r2SCAN meta-GGA predicts that rhombohedral InGaCrAlO6 in R3, No. 146 has an enthalpy of formation of -2.36 eV atom⁻¹.
HISS gives a two-dimensional (2D) nanosheet of rhombohedral ThOHCl in R-3m, No. 166 (1-layer) an IP of 9.33 eV.
r2SCAN meta-GGA predicts that a neutral Rh antisite on the Mg site (Rh_Mg) in tetragonal MgMnRh2 in P4/mmm, No. 123 (simulation box of 32 atoms) has a density of states within about 0.4 eV of the Fermi energy of 0.786 states/eV per atom, a total spin moment per cell of 0.000 μB and a maximum spin magnetic moment on a single atom of 3.979 μB.
HSE06+D3(BJ) gives Te substituting for Se (site 4 of 5) in WMo3S3Se5 in Pm (1 in 10) a computed largest eigenvalue gap in the neighborhood of the Fermi level of 1.259 eV and a computed HOMO-LUMO energy gap ΔEHL of 1.259 eV.
vdW-DF3-opt1 gives Au substituting for Zn (site 3 of 3) in Sr4PdZn3 in Pmm2 (1 in 12) a density of states within about 0.4 eV of the Fermi energy of 0.677 states/eV per atom.
r2SCAN meta-GGA gives monoclinic SrCaTa2N2O4 in Pm, No. 6 (remark: doubtful: the cell and its end members may not have kept one structure) an energy relative to the composition-weighted average of SrTaNO2 and CaTaNO2 in their Pmc21 forms of 8.373 meV/atom.
SG4 gives the (111) face of cubic Ti3Ga in Pm-3m, No. 221 (slab thickness = 6.9 Å) a workfunction of 4.15 eV.
OFR2 predicts that an As-on-Sn substitution (As_Sn) (site 2 of 4) in triclinic Si6CSn4Ge in P1, No. 1 (on 1 of 12 sublattice sites) (remark: doubtful: it includes the strain energy of another functional's geometry) has a substitution energy E_sub of 0.37 eV.
DFT-LDA gives a two-dimensional (2D) nanosheet of monoclinic NbMoS3Se in Cm, No. 8 (1-layer) a net magnetization of 0.00 μ_B/atom.
PBEsol+D3 gives the (010) surface of Al5As3Sb2 in Cm (4.2 Å film) a computed bandgap of 1.64 eV.
r2SCAN meta-GGA gives Cu2AlGaO4 in Imm2 (remark: doubtful: two programs disagree under PBEsol) a directionally averaged hole effective mass (harmonic mean) of 4.181 mₑ.
r2SCAN+rVV10 gives a neutral P antisite on the As site (P_As) (next to 1 Ga and 3 In) in monoclinic In2Ga2P3As in Pm, No. 6 (32-atom supercell, referenced to the pure elements) a defect formation enthalpy ΔHf of -0.11 eV.